First-principles data

| Formula | Case | Theory | Remark | Mean cation Bader charge in cation plane 7 [e] | Mean cation Bader charge in cation plane 8 [e] |
|---|---|---|---|---|---|
| a shorted capacitor of wurtzite Al0.67Sc0.33N (0001) between Mo(110) electrodes | 8 cation planes thick, ordered alloy with zigzag chains of the rarer cation, bcc Mo strained to fit the film, abrupt single-domain model, with 1/3 N removed for each outermost cation at its top interface, polarized toward the top interface, planes counted from the interface that the polarization points away from | r2SCAN+rVV10 | not checked against measurements | 2.10 | 1.48 |